wurtzite ZnO (space group P63mc), Si on Zn's site next to a vacancy of Zn, in its lowest form at each charge | DD-r²SCAN (remark: not checked against measurements) | (+/0) level relative to the valence band maximum: 1.04 eV | pressure coefficient of the (+1/0) transition level relative to the valence band maximum: -18 meV/GPa | rate of change with pressure of EC − ET for the (+1/0) level: 34 meV/GPa
cubic diamond (carbon), point defect F_{C}, net spin 0 μB at charge +1 and 1 μB at charge 0 | r²SCAN (remark: this method missed its lab check) | (+/0) level relative to the valence band maximum: 0.84 eV | donor ionization energy (+/0): 3.52 eV
Al7BN8 (space group Cm), In on Al's site, an ordered alloy, on the 4b site with 4 N neighbours at a mean 1.90 Å | G0W0@r²SCAN + r²SCAN relaxation energies (remark: the carriers may be the host's own; a charge may not be stable; the host's gap may be too narrow; not converged with the cell's size; not checked against measurements) | acceptor ionization energy (0/-): 5.26 eV
substitutional Ti on the Se site in freestanding 2H-MoSe2 monolayer | r²SCAN+rVV10+SOC (remark: such values missed their lab check) | (+/0) level relative to the valence band maximum: 0.00 eV | donor ionization energy (+/0): 1.46 eV | Fermi-level position of the +1/0 charge-state transition, with the vacuum level as zero: -5.48 eV | acceptor ionization energy (0/-): 1.69 eV | (0/-) level's depth below the conduction band minimum: -0.22 eV | Fermi-level position of the 0/-1 charge-state transition, with the vacuum level as zero: -3.80 eV
InN (indium(III) nitride), point defect B_{N} | r²SCAN with HSE06 band edges + a hydrogenic model with r²SCAN's band mass (remark: an unsure finite-size correction; this method missed its lab check) | (2+/+) level relative to the valence band maximum: 0.66 eV | (2+/+) level's depth below the conduction band minimum: 0.02 eV | (+/0) level relative to the valence band maximum: 0.67 eV | donor ionization energy (+/0): 0.01 eV
monoclinic zirconium dioxide (space group P21/c, #14), (Cl_{O} + F_{O}) complex, in its lowest form at each charge | DD-r²SCAN (remark: its two charges lie on unlike sites or axes; not checked against measurements) | (2+/+) level relative to the valence band maximum: 5.13 eV | pressure coefficient of the (+2/+1) transition level relative to the valence band maximum: 14 meV/GPa | rate of change with pressure of EC − ET for the (+2/+1) level: -12 meV/GPa
2H-tungsten diselenide, point defect Si_{i} | DD-RSH-CAM (remark: a lower state may be missing; this method missed its lab check) | (2+/0) level relative to the valence band maximum: 0.77 eV | (2+/0) level's depth below the conduction band minimum: 0.74 eV
extra Sb atom in porous organosilicate glass (SiCOH) with two methyl groups to three Si, mean over cells' lowest sites | PBEsol on r²SCAN geometries (remark: not checked against measurements; the glass is a bond-switching model) | (2+/+) level relative to the valence band maximum: 0.04 eV | (+/0) level relative to the valence band maximum: 2.30 eV | acceptor ionization energy (0/-): 4.23 eV